DFT results

Compound; Space group; Case; Theory; Remark; Result
dihafnium sulfide; P6₃/mmc; Ir_Hf, 1/16 substitution; DFT (r2SCAN); -; density of states within about 0.4 eV of the Fermi level 0.406 states/eV per atom
Rh2PtIn; I4/mmm; (100) surface, 8.0 Å film; DFT (PBEsol); -; calculated band gap 0.00 eV
Sc₅GaTe₄; I4/m; -; MACE-MPA-0 (machine-learned potential); without LO-TO splitting; highest zone-center phonon 201 cm-1
Pb4SeTeS2; Cmmm; -; DFT (PBEsol); -; formation energy -0.46 eV/atom
Te₂AsPS; C2/m; -; SCAN+rVV10; -; volume 24.5 Å³/atom
PdNiGe; P4/nmm; Bi_Pd, 1/8 substitution; DFT (r2SCAN); -; substitution energy 3.80 eV
(1 0 0)-oriented Ti₂ZnAl₃ surface; Cmmm; 7.7 Å thick layer; HSE12s; -; work function 4.19 eV
(1 0 0)-oriented Y₂HfGa₂ surface; P4/mbm; 7.3 Å thick layer; hybrid DFT (HSE06); -; calculated band gap 0.00 eV
ordered In₀.₇₅Ga₀.₂₅Se₀.₇₅S₀.₂₅; -; two-dimensional crystal; r2SCAN+rVV10; -; "calculated widest gap near the Fermi level 2.096 eV; calculated gap between filled and empty levels 2.096 eV"
YGaN2; P3m1; Sr substituting for Y, 1 in 9; DFT (r2SCAN); -; "calculated widest gap near the Fermi level 0.765 eV; calculated gap between filled and empty levels 0.765 eV"
ordered Mo₀.₅W₀.₅TlO₄; Immm; -; LAK; -; calculated band gap 0.00 eV
(0 1 0)-oriented ordered MgPbSe₁.₅Te₀.₅ surface; P1; 10.4 Å thick layer; HISS+SOC; doubtful: the cell's symmetry or starting geometry may have kept it from a lower structure; electron affinity 4.11 eV
Nb7S12; C2/m; sheet, 2 layers; DFT-LDA; -; work function 6.24 eV
TaNb2MoCo8; Cm; neutral Co vacancy (site 1 of 4), 36-atom cell; DFT (r2SCAN); -; "density of states within about 0.4 eV of the Fermi level 1.071 states/eV per atom; spin polarisation near the Fermi level -10.77 %; net spin moment of the cell 41.63 μB; largest spin moment on one atom 1.780 μB"
KTeOF₃; P2₁; neutral V_F (site 1 of 3), calculated in a cell of 24 atoms; mBEEF; -; "net spin moment of the cell 1 μB; largest spin moment on one atom 0.372 μB"
Nb₄Mo₈Ir₃Rh; Cm; -; r2SCAN+SOC; doubtful: it includes the strain energy of another functional's geometry; formation energy -0.21 eV/atom
Cs2Li2TiSe4; C222; -; MACE-MPA-0 (machine-learned potential); -; formation energy -1.32 eV/atom
LiCu₂AgCl₄; I4̄; -; hybrid DFT (HSE06); -; formation energy -0.95 eV/atom
ordered Hg₀.₄Mg₀.₆S₀.₂Te₀.₄Se₀.₄; Pm; -; DFT (r2SCAN); doubtful: the gap is so narrow that the bands may be inverted; hole mass (harmonic mean over directions) 0.187 m_e
(112̄0)-oriented Ti₆NO₂ surface; P3̄1m; 7.7 Å thick layer; MACE-MPA-0 (machine-learned potential); -; surface energy 2.22 J/m2
(0 1 0)-oriented Ta₂SnO₆ surface; C2/m; 7.7 Å thick layer; MACE-MPA-0 (machine-learned potential); -; surface energy 0.51 J/m2
indium antimonide-IV; Cmcm; Nb_In (site 1 of 2), 1/12 substitution; PBEsol+DMFT; -; "largest lasting moment of a d shell in the paramagnet 0.882 μB; largest instantaneous moment of a d shell 1.983 μB"
Hf₅Ta₂C₇; P1̄; neutral Bᵢ, calculated in a cell of 28 atoms; DFT (PBEsol); doubtful: it relaxed to a cell whose proportions differ from the given one's by over 8%; density of states within about 0.4 eV of the Fermi level 0.232 states/eV per atom
antiferrodistortive strontium titanate; -; In_Sr, 1/8 substitution; DFT (r2SCAN); doubtful: the cell's symmetry or starting geometry may have kept it from a lower structure; substitution energy 6.17 eV